First-principles data

Calculations on an In atom (bonded to 5 O at 2.07 to 2.20 Å) in amorphous phase of In-Ga-Zn-O with 3:1:1 cation stoichiometry (defect-free, quenched sample 1) with HSE06 on r²SCAN geometries (remark: such values missed their lab check, which had only other elements; a learned potential made the glass) yield a ¹¹⁵In C_Q of 209 MHz.
With RPBE//r²SCAN+rVV10, we obtain for the reaction GeH3* → GeH2* + H* (decomposition of an adsorbed fragment; the group's H moves to a surface Si atom that is three or more bonds from its site, and its Ge atom bonds to a surface Si atom that is bonded to its site) at the two atoms of one dimer (Si-GeH3 and Si-H) on otherwise clean Si(001)-2×1 under −1.5% in-plane strain (2.29 nm² cell) (remark: not checked against measurements; a bare dimer is flat rather than buckled in some state) a ΔE_r (product at best site found) of -0.32 eV.
Calculations on gaseous IrF(CO)3 (name: tricarbonylfluoroiridium) with ωB97X-D3(BJ) yield a Hirshfeld partial charge on iridium of 0.08 e, a Hirshfeld partial charge on fluorine of -0.33 e, a lowest CO ligand charge (Hirshfeld) of -0.02 e and a max. signed Hirshfeld charge on one CO ligand of 0.14 e.
With optB88-vdW//rev-vdW-DF2, we obtain for the loss of one F atom from adsorbed SiFI3 to the Co/Si-terminated CoSi(100) surface, leaving SiI3* and F* (remark: not checked against measurements) a ΔE_r (each adsorbed species calculated separately) of 0.20 eV.
Calculations on the surface reaction c-C6(ads) → chain-C6(ads) on Rh(211) (chain-C6: a chain of bare carbon atoms, ring-C6: a ring of bare carbon atoms) with RPBE//rev-vdW-DF2 yield a forward barrier E_a,fwd, referenced to the adsorbed reactant of 0.67 eV.
Calculations on the HF-assisted hydrolysis of the Si–Si bond in the silicon cluster model SiH2(SiH3)-SiH3 in aqueous solution (3 further explicit waters, etchant at 1 mol/L, direct path with no adduct) with DLPNO-CCSD(T)/CBS//B3LYP-D4 plus ωB97M-V/SMD solvation (remark: this method missed its lab check) yield a ΔG_RC relative to isolated reactants (T = 25 °C) of 32.8 kJ mol⁻¹, a Gibbs energy of activation Δ‡G at 25 °C referenced to the separated reactants (Si–O bond making, Si–Si bond breaking, 4 hydrogen transfers) of 155.4 kJ mol⁻¹ and a G(product complex) − G(separated reactants) at 25 °C of -29.6 kJ mol⁻¹.
Calculations on the elementary step CH2CCCHCHC* + O* → CHCCCHCHC* + OH* on Ir(211) with harmonic transition-state theory on RPBE//rev-vdW-DF2 yield a log10 of the forward rate coefficient in s⁻¹ per surface site at 200 °C, for unit coverages of the reactants of -3.9, a log10 of the forward rate coefficient in s⁻¹ per surface site at 300 °C, for unit coverages of the reactants of -0.8, a log10 of the forward rate coefficient in s⁻¹ per surface site at 400 °C, for unit coverages of the reactants of 1.3 and a log10(k_rev/s⁻¹) at 300 °C, per site at unit coverages of -2.0.
Calculations on CaTiO3 in the perovskite structure with 4 Y and 4 Al substituting for Ca and Ti, respectively, per 8 f.u. (one quasi-random cell, stress-free, space group P1) with r²SCAN+rVV10 (remark: not checked against measurements) yield an average distance from Ca to its bonded neighbors of 2.449 Å, a minimum bond length around Ca of 2.296 Å, an effective coordination number of Ca of 7.6, a max. Ca displacement from ideal site of 0.27 Å, an average distance from Y to its bonded neighbors of 2.381 Å and a minimum bond length around Y of 2.269 Å.
Calculations on a surface Ti atom (bonded to 5 N, and to O of the adsorbate; 0.1 Å below the adsorbate-free surface's top heavy atom) beside intact adsorbed HCOOH on clean TiN(100) surface (coverage 0.86 per nm²) with r²SCAN+rVV10 (remark: at best metastable, as a reacted form is lower) yield a shortest Ti-N bond distance of 2.08 Å, a distance from Ti to its farthest bonded N neighbor of 2.18 Å and a distance from surface Ti to the bonded O atom of the adsorbate of 2.18 Å.
With HISS + one-dimensional multiphonon theory with HSE06 coupling, we obtain for a defect pair of H at an interstitial site and a B dopant on a Si site in β-trisilicon tetranitride [P6_3/m, No. 176] (net spin 1 μB at charge -1 and 0 μB at charge -2, in a metastable form at charge -1) (remark: it has rearranged away from the named sites; one charge is never the lowest (negative U); the pair isn't bound at some charges; from an extrapolated curve; other routes probably dominate; such values missed their lab check badly, and real capture can be far faster) a hole trapping cross-section at 300 K, direct multiphonon mechanism, trap charge -2 before capture of 1.2e-17 cm².
Calculations on initially bare anatase TiO2(101), after replacing 1.7 O per nm² by 2 Br each (1.16 nm² cell) with HSE06//r²SCAN+rVV10 yield a valence band maximum of the slab's upper half relative to vacuum of -7.96 eV and a CBM of the slab's upper half vs. vacuum of -5.36 eV.
Calculations on interstitial H in amorphous Ga-Zn oxide (Ga:Zn = 1:2) (156-atom sample no. 7) with HSE06 + transition-state theory with r²SCAN prefactors (remark: a learned potential made the glass; the activation energy is too high, to judge by measurements) yield a log10 of the defect diffusion coefficient in cm²/s for charge state +1 at 100 °C of -20.6, a log10 of the defect diffusion coefficient in cm²/s for charge state +1 at 200 °C of -16.5, a log10 of the defect diffusion coefficient in cm²/s for charge state +1 at 300 °C of -13.8 and a log10 of the defect diffusion coefficient in cm²/s for charge state +1 at 400 °C of -12.0.
Calculations on the gas-phase dissociative electron attachment e⁻ + RuCpH(CO) → RuH(CO)⁻ + Cp with r²SCAN-D4//ωB97X-D3(BJ) (remark: not checked against measurements; a ground state's spin is unsure) yield a reaction threshold energy from thermochemistry at 0 K of 2.96 eV.
With r²SCAN+rVV10, we obtain for a polar o-phase (Pca21) HfO2 (010) film with 8 layers of metal ions and vacuum on both sides (polar axis c, with 2 H2O taken up on each face per 26 Å² cell) (remark: not checked against measurements; sensitive to the arrangement of H; the k-mesh can miss a band edge) an ionization energy averaged over both surfaces of 7.28 eV, an electron affinity referenced to the mean vacuum level of the two surfaces of 2.24 eV and a theoretical VBM–CBM gap (counting any surface states) of 5.04 eV.
With HSE06, we obtain for a Mo dopant on a Sc site in ordered Sc0.125Al0.875N [Cm, No. 8] (an ordered alloy) (remark: a charge may not be stable) a lowest stable defect charge state of -2 e.
With PBE0-D3(BJ) on r²SCAN+rVV10 geometries, we obtain for one N2 molecule in a-Al2O3 (at one cell's bottleneck, centred 0.73 Å from the nearest atom of the undisturbed glass, closest contact N to O 1.95 Å) (remark: not checked against measurements; a learned potential made the glass; bonds of the glass change; for the intact gas, which may also react with the glass; the gas is partly an ion, which semilocal DFT favours; one of the path's saddles is unconfirmed, so the barrier may be too low; a lower path may be missing) a permeation barrier (highest point on the lowest-barrier path through the glass, relative to the free gas) of 5.05 eV and a diffusion activation energy E_D (maximum along the most favourable pathway through the glass, measured from the most stable site) of 4.37 eV.
Calculations on the gas-phase dissociative electron attachment e⁻ + BMe2(iPr) → BMe2⁻ + iPr with B2GP-PLYP-D3(BJ)//ωB97X-D3(BJ) (remark: not checked against measurements) yield a reaction threshold energy from thermochemistry at 0 K of 4.03 eV.
Calculations on a PF3 overlayer on the Si-terminated (011) face of IrSi (b < a < c axis setting) (1.57 nm² cell) with rev-vdW-DF2 (remark: the surface itself rearranges; at best metastable in rev-vdW-DF2; a forced packing, past saturation; lies above a mixture of thinner and denser layers in rev-vdW-DF2) yield a WF at 5.7 per nm² of 5.44 eV and an adsorbate Bader charge, averaged over the adlayer, at 5.7 adsorbates/nm² of 0.04 e.
With HSE06 on r²SCAN+rVV10 geometries, we obtain for wurtzite-type AlN with lutetium substituted on 8.33% of the cation sites ((0001) film at -2% biaxial strain, one quasi-random Al44Lu4N48 cell, uniform polarization reversal through the layered hexagonal structure) a theoretical VBM–CBM gap (at the transition state) of 4.09 eV.
Calculations on gaseous IrBr (name: iridium monobromide) with PBE0-D3(BJ)//ωB97X-D3(BJ) (remark: not checked against measurements; includes a large, rough spin-orbit shift; a ground state's spin is unsure) yield an adiabatic EA of 1.92 eV and a vertical photodetachment energy of the anion of 2.10 eV.
With transition-state theory on rev-vdW-DF2//r²SCAN+rVV10, we obtain for the reaction [C4H9O3P]H* + Hf(OtBu)4 → [C4H9O3P]Hf(OtBu)3* + tBuOH (Hf(OtBu)4 = tetrakis(tert-butoxo)hafnium) at a full inhibitor layer of butylphosphonic acid (bound by BuPO3H2 → PC4H10O3* + ½ H2; 5.4 per nm²), less one molecule per cell, on pristine Cu(111) (1.48 nm² cell, gas at 10 Pa) (remark: not checked against measurements; a chelated product may be lower; a product has no bond to the surface, and might desorb; the reference layer relaxed to a lower form; the separated products may be too high; with estimated vibrations) an Arrhenius activation energy for product desorption into the gas phase at 250 °C of 0.36 eV and a common logarithm of k_des in s⁻¹ for the volatile product at 250 °C of 10.0.
With ωB97M-V//ωB97X-D3(BJ), we obtain for the gas-phase dissociation GeMeBr3⁺ → GeBr3⁺ + CH3 (remark: not checked against measurements) an E_diss at 0 K of 1.39 eV.
Calculations on the reaction AlMe3 → C3H8Al* + H* (by C-H scission; AlMe3 = trimethylaluminium) at a full inhibitor layer of acetic acid (bound by AcOH → C2H3O2* + ½ H2; 7.6 per nm²) on pristine Ru(0001) (1.57 nm² cell) with r²SCAN+rVV10 (remark: not checked against measurements; from a constrained structure, not a true saddle; the inhibitors move aside, over an unknown barrier) yield an energy of the transition state with respect to the separated reactants of 2.26 eV, an activation energy E_a referenced to the adsorbed state of 3.09 eV and a TS energy on the inhibited surface relative to that on the uninhibited surface, each at its best site of 3.98 eV.
Calculations on gaseous AlMe2(CH2SiMe3)⁺ (doublet, cation of: dimethyl(trimethylsilylmethyl)aluminium) with ωB97X-D3(BJ) yield a zero-point energy of 5.688 eV.
With rev-vdW-DF2 on r²SCAN+rVV10 geometries, we obtain for one He atom in a-C:H with 36 at.% H (modeled as C96H54) (at one cell's bottleneck, centred 1.75 Å from the nearest atom of the undisturbed glass, closest contact He to H 1.84 Å) (remark: not checked against measurements; the glass is a bond-switching model) a permeation barrier (highest point on the lowest-barrier path through the glass, relative to the free gas) of 0.26 eV and a diffusion activation energy E_D (maximum along the most favourable pathway through the glass, measured from the most stable site) of 0.32 eV.
With r²SCAN, we obtain for B substitution for Si at the (112)[1-10] symmetric tilt GB in C11b-type MoSi2 (substituting on the most compressed Si site, one solute atom per 0.82 nm²) (remark: not checked against measurements) a segregation energy relative to a substitutional site in bulk MoSi2 (negative = favorable segregation) of -0.34 eV.
With PBEsol, we obtain for decohesion between adjacent (110) planes in elemental iron (Fe) [Im-3m, No. 229] (cut between atomic planes 1.97 Å apart) a normal traction T_n at rigid opening δ = 1.4 Å of 20.8 GPa, a normal traction T_n at rigid opening δ = 1.9 Å of 11.2 GPa, a normal traction T_n at rigid opening δ = 2.6 Å of 4.34 GPa and a normal traction T_n at rigid opening δ = 3.6 Å of 0.85 GPa.
With rev-vdW-DF2, we obtain for the band of the Mo-C stretch of C bonded to Mo and O (mixed with the skeletal bend at C bonded to Mo and O; the higher in wavenumber of 2 such; one mode per cell) at the reacting site after the step Mo(CO)6 → Mo(CO)5* + CO on α-cristobalite SiO2(101) surface with 4.9 single silanol groups per nm² (1.6 nm² cell) (remark: not checked against measurements; the product may have lower forms) a per-cell infrared absorption intensity for light polarized normal to the surface of 0.1 km/mol.
With r²SCAN+rVV10, we obtain for the reaction OH* + AcOH → OAc* + H2O (AcOH = acetic acid) on OH-terminated amorphous Ta2O5 (4.7 OH nm⁻²) (1.27 nm² cell) (remark: this method missed its lab check on barriers; an approximate top, which may be no true saddle; one patch of a glass that a learned potential made; the slab has a lower form) an activation energy E_a referenced to the adsorbed state of 0.36 eV and an energy of the transition state with respect to the separated reactants of -1.20 eV.
Calculations on a Zn atom (bonded to 5 O; 3.97 Å from the defect) at an O vacancy (charge 0; the missing O was bonded to 2 In and 1 Ga; nearest metals In at 1.7 Å, In at 2.1 Å, Ga at 2.4 Å, Ga at 3.1 Å and Ga at 3.4 Å) in InGaZnO4 (amorphous, quench rate = 270 K/ps) with HSE06 on r²SCAN geometries (remark: such values missed their lab check; a learned potential made the glass; the structure isn't a minimum in HSE06) yield a zinc-67 quadrupolar coupling C_Q of -14.8 MHz.
With scalar-relativistic ωB97M-V, we obtain for an isolated pair of neutral N and Cr atoms (lowest electronic state found, head-on collision, by centre-of-mass energy) (remark: not checked against measurements) a closest-approach distance at 1 eV of 1.209 Å, a closest-approach distance at 3 eV of 1.160 Å, a closest-approach distance at 10 eV of 1.051 Å, a closest-approach distance at 30 eV of 0.900 Å, a closest-approach distance at 100 eV of 0.713 Å and a closest-approach distance at 300 eV of 0.540 Å.
With r²SCAN-D4//ωB97X-D3(BJ), we obtain for the gas-phase dissociation InH2(hmds) → InH2 + hmds (hmds: bis(trimethylsilyl)amido) (remark: not checked against measurements) a BDE at 0 K of 3.25 eV.